Sc_Hf near the a-HfO₂/a-SiO₂ interface (0.0 Å into the amorphous HfO2 from interface 2, at a site bonded to 7 O) was studied in TASK (remark: one site in one model; one charge is only metastable; the glass itself may hold the carrier; the same calculation in HSE06 missed its lab check), where its ε(0/-1) − E_VBM, a-HfO₂ equals -0.19 eV.

Within RPBE on rescaled r²SCAN geometries, the bound N–vacancy pair, with the vacancy on the Ta site, in Ta₂C (ditantalum carbide) (No. 164) (remark: not checked against measurements) is found to have a log₁₀ cv for 50% N trapping at 100 °C (cv in vacancies per host atom) of -17.9, a log₁₀ cv for 50% N trapping at 400 °C (cv in vacancies per host atom) of -10.3 and a log₁₀ cv for 50% N trapping at 800 °C (cv in vacancies per host atom) of -6.8.

Within r²SCAN+rVV10, the reaction Sb(CH3)3(g) → Sb(CH3)2* + CH3* (dissociative adsorption) at the two atoms of one dimer (bare Ge and bare Ge) on H/Ge(001)-(2×1), H-covered everywhere but the reaction site (2.56 nm² cell) (remark: one fragment hasn't reached its own site; other bonds change too) is found to have a change in zero-point energy from the separated reactants to the product of 0.06 eV.

monoclinic (P21/c) HfO2 with Al on 3.12% of the cation sites and P on 3.12% of the cation sites (stress-free, one quasi-random Hf30AlPO64 cell) was studied in PBEsol, where its one third of the trace of the static dielectric tensor at fixed strain equals 18.5, its lowest principal static dielectric constant at constant strain equals 15.7, its intermediate principal static dielectric constant at constant strain equals 19.1 and its maximum principal value of the clamped static dielectric tensor (constant strain) equals 20.5.

Within DD-r²SCAN, Al on C's site next to Al on C's site in C (Fd-3m) (in its lowest form at each charge) is found to have a relaxation volume at charge +1, Fermi level at the top of the valence band of 16.0 Å3, a trace of the relaxation volume tensor for q = +1, EF at the CBM of 16.8 Å3, a (dE_f/dε_∥)_min over orientations, (001) biaxial strain, tension positive, q = +1, EF = E_VBM of -881 meV/%, a max. slope of formation energy vs. (001) biaxial tensile strain across orientational variants of the defect, q = +1, EF = VBM of -810 meV/%, a strain sensitivity of the defect formation energy under [110] uniaxial tensile stress, signed minimum over orientations (q = +1, Fermi level at VBM) of -585 meV/% and an upper limit over orientations of the formation energy vs. tensile strain slope, uniaxial stress along [110], charge +1, Fermi energy at the valence band edge of -286 meV/%.

Within PBEsol (partly with r²SCAN force constants) + T-matrix and Boltzmann transport, an interstitial tantalum atom in 4H-carborundum (4H polytype, charge +3, no free-carrier scattering, averaged over directions) (remark: the same calculation in r2SCAN missed its lab check on dopants that give free carriers; the defect's scattering is probably a little low; rough, as it's largely extrapolated to long waves; from a small supercell, whose images affect the defect strongly) is found to have a lattice thermal conductivity κL (300 K, 1e21 defects/cm³) of 27.4 W/(m K).

Within PBEsol on HSE06 geometries, Cu on B's site in BN (F-43m) (charge +1, spin 3/2, about Td symmetry, nucleus: B with 4 N at 1.54 to 1.57 Å, 2.61 Å from the atom with the most spin, mean of 12 alike) (remark: the sign means little, as η is near 1) is found to have a nuclear quadrupole coupling constant of ¹¹B of -0.22 MHz.

a near-interfacial silicon vacancy in a SiO₂/Si₀.₅Ge₀.₅ heterostructure ((001) orientation, Si₀.₅Ge₀.₅ strained in plane to match silicon) (4.9 Å into the Si0.5Ge0.5 from interface 1, at a site bonded to 2 Ge + 2 Si) was studied in HISS (remark: one site in one model; a nearby site is lower; a lower state of another sort isn't counted; a broken-symmetry spin state; the same calculation in HSE06 missed its lab check), where its disproportionation energy U_eff for 2 D^q → D^(q+1) + D^(q−1), q = 0 equals 0.67 eV and its disproportionation energy U_eff for 2 D^q → D^(q+1) + D^(q−1), q = -1 equals 0.40 eV.

Within PBEsol on HSE06 geometries, As on Ga's site next to Sn on Ga's site in zinc-blende GaAs (F-43m) (charge 0, spin 1/2, about Cs symmetry, nucleus: Ga with 4 As at 2.45 to 2.46 Å, 8.1 Å from the atom with the most spin, mean of 2 alike) is found to have a Voronoi spin population of the atom of 0.006 electrons.

Within r2SCAN, an O atom (bonded to 1 In and 2 Zn; 2.97 Å from the defect) at an O vacancy holding two H (charge +2; as one H on metal and a hydroxyl; the missing O was bonded to 2 Ga and 1 Zn; nearest metals Ga at 1.8 Å, Ga at 1.9 Å, Zn at 2.6 Å, Zn at 3.2 Å and Ga at 3.4 Å) in amorphous In-Ga-Zn-O (In:Ga:Zn = 1:3:6) (remark: such values missed their lab check; a learned potential made the glass) is found to have a nuclear quadrupole coupling constant C_Q of ¹⁷O of 5.15 MHz and a quadrupole asymmetry parameter η of 0.50.

Within PBEsol on r²SCAN geometries, interstitial sodium (Naᵢ) diffusion in HfB₂ (hafnium diboride) (No. 191) (remark: not checked against measurements) is found to have an activation energy for migration within the (001) plane of 0.74 eV and a migration barrier in all three dimensions of 2.22 eV.

rhodium thermal ALD on a Rh(211) substrate with [Rh(hfac)(CO)₂] as precursor and O₃ and H₂ as first and second co-reactants (doses: 10 Pa for 2 s then 100 Pa for 10 s then 100 Pa for 10 s, with 5 s purges, hfac: hexafluoroacetylacetonate) was studied in a mean-field microkinetic model on optB88-vdW//rev-vdW-DF2 (worse than guessing on published processes) (remark: this model missed its lab check; every site acts as a step edge in the model; the precursor already loosens a ligand as it lands; the model has no sink for the precursor's carbon, so any that stays limits growth; saturation is unsure, as dense layers rebuild the surface; no growth of Rh; that may be false, as this functional puts deposition too far uphill), where its net growth per cycle of rhodium at a deposition temperature of 100 °C equals 0.00 atoms/nm².

Within LAK with a full core hole on r²SCAN geometries, an O atom (neighbours In at 2.06 Å (which has 5 O), In at 2.09 Å (6 O), In at 2.09 Å (6 O); 2.95 Å from the defect) at an O vacancy (charge 0; the missing O was bonded to 4 In; nearest metals In at 1.7 Å, In at 2.0 Å, In at 2.5 Å, In at 2.9 Å and Zn at 3.7 Å) in amorphous In-Ga-Zn-O (In:Ga:Zn = 10:1:1) (remark: such values missed their lab check; a learned potential made the glass) is found to have an O K-edge XAS onset shift vs. the same atom in the defect-free structure of -0.34 eV and an O K-edge absorption centroid shift relative to the same atom without the defect of -0.07 eV.

Ir(CH₂CHCH₂)(CO)₃ adsorbed on the Ir(111) surface precovered with 7.4 × 10^14 O atoms/cm² (1.61 nm² cell) was studied in rev-vdW-DF2 (remark: a ligand is bound by another atom than usual; an adsorbed state may be short-lived), where its Bader net charge Q_ads equals -0.17 e, its change in surface work function after adsorption equals -0.65 eV and its highest unscaled harmonic adsorbate frequency ω_max equals 3149 cm^-1.

an Al vacancy near the SiO₂/Al₀.₂₅Ga₀.₇₅N interface, polar faces of Al₀.₂₅Ga₀.₇₅N (3.9 Å into the Al0.25Ga0.75N from interface 2, the N face, (000-1), of Al0.25Ga0.75N against SiO2, at a site bonded to 4 N) was studied in HSE06 (remark: one site in one model; the defect moves or rebonds away from this site; not converged with the cell's size; this method missed its lab check), where its disproportionation energy U_eff for 2 D^q → D^(q+1) + D^(q−1), q = +3 equals 1.20 eV.

Within HISS, Sr on Hf's site in HfZrO4 (Pc) (net spin 1 μB at charge +1 and 0 μB at charge 0) (remark: the same atoms are lower as another defect; the host also self-traps holes; such values missed their lab check) is found to have an E_abs for hole photoemission to the valence band from q = +1 (vertical) of 2.74 eV.

Within r2SCAN, an O atom (bonded to 1 In and 2 Ga at 1.84 to 2.08 Å) in a-InGaO (In:Ga = 1:5) (defect-free, quenched sample 3) (remark: such values missed their lab check; a learned potential made the glass) is found to have a nuclear quadrupole coupling constant C_Q of ¹⁷O of 4.47 MHz and a quadrupole asymmetry parameter η of 0.30.

Within PBEsol ΔSCF on r²SCAN+rVV10 geometries, a surface O atom (bonded to 3 La, and to Si of the adsorbate; 0.1 Å below the adsorbate-free surface's top heavy atom) beside reacted SiMe3Cl (split into C3H9Si (on O) and Cl (on La)) on hydroxylated (0001) surface of hexagonal La₂O₃ with 10.0 OH groups per nm² (coverage 0.83 per nm²) (remark: its lab check passed, but had no case like this; one of several forms of this termination; the surface is metastable, as it has a lower form; other products may be lower; a little less sure, as it converged slowly) is found to have an O 1s BE (vs. E_vac of the adsorbate-free surface, one-point calibration to experiment) of 533.86 eV.

An O atom (bonded to 3 Ga; 3.38 Å from the defect) at an O vacancy holding two H (charge 0; as two H on metals; the missing O was bonded to 3 Ga; nearest metals Ga at 1.6 Å, Ga at 2.0 Å, Ga at 2.1 Å, Ga at 3.0 Å and Ga at 3.6 Å) in amorphous-phase Ga₂O₃ was studied in LAK on r²SCAN geometries (remark: such values missed their lab check; a learned potential made the glass), where its nuclear quadrupole coupling constant C_Q of ¹⁷O equals 5.26 MHz.

Within rev-vdW-DF2, the reaction H2O* → OH* + H* on Si-terminated IrSi(011) (axes b < a < c) precovered with 5.1 OH per nm² (1.57 nm² cell) (remark: this method missed its lab check on clean surfaces' barriers; the layer rearranges into a higher form than its reference, and a lower one may exist) is found to have a reverse Ea relative to isolated adsorbed products of 0.97 eV.

Within PBEsol ΔSCF on r²SCAN+rVV10 geometries, an O atom (bonded to C and Si; one of 3 alike) of intact adsorbed Si(OEt)4 on uncovered (111) face of copper (coverage 0.67 per nm²) (remark: not checked against measurements) is found to have a core-level O 1s binding-energy shift (relative to O bonded to C and Si in gaseous Si(OEt)4, after adding the adsorbate-free surface's work function) of -0.08 eV.

The fluorine–lithium complex (Fᵢ–Li_Zn) in InGaZnO₄ (indium gallium zinc oxide) (No. 10) (Ga and Zn ordered in rows, charge +1, spin 3/2, about C1 symmetry, nucleus: In with 6 O at 2.15 to 2.25 Å, 5.08 Å from the atom with the most spin) was studied in PBEsol on HSE06 geometries (remark: the isotropic part lacks core polarization), where its indium-115 isotropic HFC constant equals -6.04 MHz and its b(¹¹⁵In) (A∥ = a + 2b) equals 0.14 MHz.

A C atom (in C5H7O2; bonded to H and 2 C) of reacted acetylacetone (enol) (split into C5H7O2 (on Ti) and H (on O)) on pristine (110) facet of rutile-type TiO₂ (coverage 0.87 per nm²) was studied in PBEsol ΔSCF on r²SCAN+rVV10 geometries (remark: other products may be lower), where its C 1s BE (vs. E_vac of the adsorbate-free surface, one-point calibration to experiment) equals 290.12 eV.

a stepped Nb(110) surface with a single Zn adatom at a close-packed step was studied in transition-state theory on r²SCAN+rVV10 with PBEsol's prefactor (remark: this method missed its lab check on barriers; the program warned about an electronic state; the slab's magnetism may be an artefact), where its on-terrace surface-diffusion hopping rate per path at 25 °C equals 5.5e+09 s⁻¹, its on-terrace surface-diffusion hopping rate per path at 100 °C equals 1.7e+10 s⁻¹ and its on-terrace surface-diffusion hopping rate per path at 250 °C equals 6e+10 s⁻¹.